## O/Pb(1 ML)/Tl/Y(0001) (ε = +2.5%)
PET-MAD (a learned potential) results
O adsorption energy at 1/4 ML: -2.12 eV
O adsorption energy from 1/4 to 1/2 ML: -2.32 eV
O adsorption energy from 1/2 to 1 ML: -2.25 eV
upright O vibration at 1/4 ML: 272 cm⁻¹

## Sb substituting for Si in plane 1 of the amorphous Ti0.50(Si,Ge)0.50 contact interface with Si0.5Ge0.5 (site 5, 4 Ti and 2 Si neighbors, wide sample 4)
r2SCAN (VASP, relaxed) results
segregation energy from the bulk: -0.713 eV
shift of the electron barrier: 0.00293 eV
volume added by the dopant: 12.4 Å³

## adsorbed oxygen on a single-layer Mo skin on Pt(111) (slab strained by +7%)
the mean of r2SCAN and BEEF-vdW results
O adsorption energy at 1/4 ML: -4.75 eV
O adsorption energy from 1/4 to 1/2 ML: -4.55 eV
O adsorption energy from 1/2 to 1 ML: -3.94 eV
change in work function at 1/4 ML: -0.15 eV
upright O vibration at 1/4 ML: 465 cm⁻¹
energy of swapping the top two layers under oxygen: 0.55 eV/atom

## oxygen on a monolayer of Ni on Cu on Ni(111) at +4.8% strain
r2SCAN (our DFT code, free layers: 2, k points: 12, layers: 4) results
O adsorption energy at 1/4 ML: -3.30 eV
O adsorption energy from 1/4 to 1/2 ML: -2.23 eV
O adsorption energy from 1/2 to 1 ML: -0.622 eV
upright O vibration at 1/4 ML: 469 cm⁻¹

## B hopping along Si⁰-Ge(for Si²⁺)-O at a Si(001)/SiO2 interface, model A (entry 32: Si-Si 2.36 Å, Si-O-Si 142°)
HSE06 hybrid DFT results
formation energy relative to the atom in crystalline Si: 3.20 eV
energy change in the hop: -1.51 eV

## Rh Σ3(112) GB with interstitial B at site 1
PET-MAD (a learned potential) results
segregation energy per defect: -0.843 eV
boundary energy: 0.0912 J/m²
excess volume: 0.405 Å

## S for Ge in plane 3 (site 6, with 1 Ge and 3 Si as neighbours) at a contact of amorphous Ti0.50(Si,Ge)0.50 on Si0.5Ge0.5, wide sample 1
r2SCAN (VASP, relaxed) results
segregation energy from the bulk: -1.23 eV
shift of the electron barrier: -0.311 eV
volume added by the dopant: 2.92 Å³

## N hopping along Si⁰-Ge(for Si³⁺)-CH2(for O) at a Si(110)/SiO2 interface, model A (entry 19: Si-Si 2.37 Å, Si-O-Si 139°)
PET-MAD (a learned potential) results
energy change in the hop: -0.492 eV
migration barrier: 3.82 eV